Calculated properties

## Sr2RhSbO6(001) surface (space group P2_1/c, monoclinic), terminated by 2 O over RhSb, from the bulk band edges
r²SCAN results
ionization potential: 5.35 eV

## Cr0.25Zr0.75N (space group Fm-3m, cubic), substitutionally disordered alloy
r²SCAN results
mixing energy: 82.4 meV/atom
interaction parameter: 0.879 eV per shared site
density: 6.92 g/cm³
volume above Vegard's law: 2.3 %

## R-diniobium pentoxide, F substitutional on O (F_O), Wyckoff position 4i (0.15, 0, 0.51)
DD-RSH-CAM results
remark: further charges may be stable
emission width at 300 K (hole capture at charge 0): 0.72 eV

## ZnSeO3 (space group Pnma), interstitial O, in the growth that favours it most
r2SCAN with HSE06 band edges results
remark: further charges may be stable
formation energy with Fermi level at valence band top (charge 0): 2.69 eV
formation energy with Fermi level at valence band top (charge -2): 8.23 eV

## beta-calcium tetraborate, Ca monovacancy (V_Ca), defect formation energy minimized over growth conditions
r2SCAN with HSE06 band edges results
formation energy with Fermi level at valence band top (charge +2): 3.06 eV
formation energy with Fermi level at valence band top (charge -1): 5.10 eV
formation energy with Fermi level at valence band top (charge -2): 7.25 eV

## K2GeSe3 (space group P-1, triclinic), Se-on-Ge antisite (Se_Ge)
r2SCAN+rVV10 with HSE06 band edges results
transition level above valence band (+2/+1): 0.18 eV
transition level below conduction band (+2/+1): 2.49 eV
transition level above valence band (+1/0): 0.31 eV
transition level below conduction band (+1/0): 2.35 eV
transition level above valence band (0/-1): 1.71 eV
transition level below conduction band (0/-1): 0.95 eV

## Y2CoF8(001) surface (space group C2/m, monoclinic), terminated by half a plane of Co over F
r2SCAN+U results
outer atoms move out from slab middle (Co): -1.11 Å

## ZrO2 (space group P42/nmc), interstitial Fe, in the growth that favours it most
r2SCAN with HSE06 band edges results
remark: further charges may be stable
formation energy with Fermi level in mid gap: 2.30 eV

## 2H-moly disulfide (space group P6_3/mmc, hexagonal), K substitutional on Mo (K_Mo), defect formation energy minimized over growth conditions
r2SCAN+rVV10 with HSE06 band edges results
remark: further charges may be stable
formation energy with Fermi level at valence band top (charge 0): 7.21 eV
formation energy with Fermi level at valence band top (charge -1): 7.60 eV
formation energy with Fermi level at valence band top (charge -2): 8.28 eV
formation energy with Fermi level at valence band top (charge -3): 9.68 eV

## MgPd4Au3 (space group I4/mmm), (114) surface, ending in MgPd4Au3 over MgPd4Au3
r²SCAN results
tensile surface stress averaged over directions: 2.2 N/m

## Ag2GaAlTe4 (space group I-4, #82), thulium incorporated on the silver sublattice, 2a (0, 0, 0)
r2SCAN+rVV10 with HSE06 band edges results
remark: further charges may be stable; 4f levels left out
transition level above valence band (+2/+1): 1.16 eV
transition level below conduction band (+2/+1): 0.48 eV
transition level above valence band (+1/0): 1.44 eV
transition level below conduction band (+1/0): 0.21 eV

## BaSr2MgSi2O8 (space group P-3m1, trigonal), O monovacancy (V_O), Wyckoff position 6i (0.18, 0.82, 0.68)
r2SCAN with HSE06 band edges results
remark: further charges may be stable
transition level above valence band (+2/0): 3.39 eV
transition level below conduction band (+2/0): 3.27 eV
transition level above valence band (0/-2): 6.32 eV
transition level below conduction band (0/-2): 0.34 eV